Task: estimate the HSE06 result for InSnF3 (R-3).
Answer: calculated bandgap energy 3.31 eV